Simulation summary

Crystal; Space group; System; Theory; Remark; Result
a-SiO2 (4.1 OH/nm²); -; "Cl atom (in a molecule with no bond to the surface; bonded to Si; one of 2 alike) of intact adsorbed SiMe2Cl2, coverage 0.69 per nm²"; r²SCAN+rVV10; "one small patch, and a learned potential made the glass; the surface is metastable, as it has a lower form"; "d_Cl-Si 2.07 Å; height h above the top non-H atom of the adsorbate-free slab -0.7 Å"
SnF4(001); -; ligand transfer F* + GeCl4 → Cl* + GeFCl3, which hands Cl to a top Sn atom (originally bonded to 6 F), 1.65 nm² cell; transition-state theory on ωB97M-V//r²SCAN+rVV10; r2SCAN+rVV10 missed its lab check on barriers; "common logarithm of the reaction frequency per free site in s⁻¹ at 150 °C, gas supplied at 1 Torr -7.6; common logarithm of the reaction frequency per free site in s⁻¹ at 250 °C, gas supplied at 1 Torr -6.1; common logarithm of the reaction frequency per free site in s⁻¹ at 350 °C, gas supplied at 1 Torr -5.0; log10 of the surface reaction rate constant in s⁻¹ at 150 °C, from the adsorbed state -0.3; log10 of the surface reaction rate constant in s⁻¹ at 250 °C, from the adsorbed state 2.0; log10 of the surface reaction rate constant in s⁻¹ at 350 °C, from the adsorbed state 3.5"
the reaction SiF3* → SiF2* + F* on Pt(111); -; -; optB88-vdW//rev-vdW-DF2; not checked against measurements; energy change of the surface reaction, each species adsorbed on its own 1.60 eV
H-covered Si(111); -; "reaction GeCl4(g) + H* → GeCl3* + HCl(g) (exchange with a surface group; the two bonds swap partners) at a surface Si atom, 1.15 nm² cell"; RPBE//r²SCAN+rVV10; not checked against measurements; "activation barrier relative to the adsorbed state 2.60 eV; ETS − E(separated reactants) 2.76 eV; activation energy of the reverse reaction starting from the adsorbed products 2.39 eV; overall energy barrier including desorption (largest rise from any state to a later one) 2.76 eV"
a-HfO2 (6.7 OH/nm²); -; "surface Hf atom (bonded to 6 O, and to F of the adsorbate; 3.1 Å below the adsorbate-free surface's top heavy atom) beside reacted CF2 (turned into CHF2 (with H from the slab, on Hf and O)), coverage 0.84 per nm²"; r²SCAN ΔSCF on r²SCAN+rVV10 geometries; "its lab check passed, but had no case like this; one small patch, and a learned potential made the glass; other products may be lower; less sure for a transition metal in a compound"; "binding energy offset of the hafnium 4f7/2 photoemission peak from the substrate's own peak 0.62 eV; Hf 4f7/2 CLS in the initial-state approximation, relative to the substrate peak 0.49 eV; final-state component of the Hf 4f7/2 CLS (referenced to the substrate line) 0.13 eV"
O adsorbed on clean Ir(111), coverage 5.2 nm⁻²; -; reaction 1/2 O2(g) → O(surface), 0.76 nm² cell; r²SCAN+rVV10; this method missed its lab check; "average ΔE of reaction over the coverage range from zero to the present coverage -1.89 eV; mean energy change of the reaction on going from 3.9 nm⁻² to this coverage -1.79 eV"
hydroxylated hexagonal La2O3(0001) (10.0 OH nm⁻²); -; reaction OH* + aniline → NHPh* + H2O (surface group's replacement), 1.20 nm² cell; ωB97M-V//r²SCAN+rVV10; "not checked against measurements; a higher saddle may lie on the way; the barrier may be largely the molecule's release from another site; the product isn't quite the equation's; the saddle covers only part of the step; the saddle may be that of another motion"; "ETS − E(separated reactants) 0.15 eV; activation energy of the reverse reaction starting from the adsorbed products 0.12 eV"
SiO2 glass with six Si atoms per OH group (represented by Si36O75H6); -; reaction Si-OH + HBr → Si-Br + H2O of one molecule with one Si-OH bond, at one 1.62 Å bond picked for a low transition state, with the attacked Si bonded to 4 O, and the leaving O to 1 H and 1 Si at an angle of 124° to the bond, at the transition state; r²SCAN+rVV10; the glass is a bond-switching model; "imaginary-mode wavenumber with the rest of the host held rigid 36 1/cm; distance between the attacked Si and the leaving O 1.78 Å; distance between the attacked Si and the Br of the molecule 2.75 Å; distance between the Br of the molecule and the transferred H 2.11 Å; distance between the leaving O and the transferred H 1.00 Å"
O vacancy with added 2 H near the interface of SiO2 on Si0.75Ge0.25(110) strained to Si; -; 0.3 Å into the amorphous SiO2 from interface 1; HSE06; one site in one model; "total spin magnetization in charge state -1 1 μ_B; maximum on-site spin moment from Hirshfeld partitioning, on Si, charge state -1 0.47 μ_B"
polar orthorhombic HfO2 (space group 29) with cation-site Sc at 6.25% and compensating O vacancies on 1.56% of the O sublattice; -; clamped to the polar phase's (001) plane at +3% biaxial strain, in its own lowest orientation, one quasi-random Hf30Sc2O63 cell; PBEsol; not checked against measurements; "shortest lattice parameter of the pseudocubic cell 4.929 Å; intermediate edge length of the pseudocubic cell 5.168 Å; max(apc, bpc, cpc) 5.378 Å"
aqueous oxidation of the Ge-Si bond of GeH2-Si on an edge of a ten-atom cage cut from silicon and capped with H, as on a (100) face, with Si elsewhere (a cluster model of SiGe) by H2O2; -; 3 further explicit waters, etchant at 1 mol/L, multistep oxidation; ωB97M-V/C-PCM//B3LYP-D4; "this method missed its lab check; in ωB97M-V/SMD it lies below a neighboring minimum, so is no barrier from that side"; ΔG_TS1 vs. isolated reactants (Si–O bond making plus 2 H transfers, T = 25 °C) 105.9 kJ/mol
monoclinic ZrO2; P21/c; Nb on Zr's site next to a vacancy of O, charge -1, spin 1, on the O site with 4 Zr at a mean 2.21 Å, about C1 symmetry, nucleus: Zr with 7 O at 2.05 to 2.29 Å, 3.43 Å from the atom with the most spin; PBEsol on HSE06 geometries; not checked against measurements; e²qQ/h (⁹¹Zr) -19.6 MHz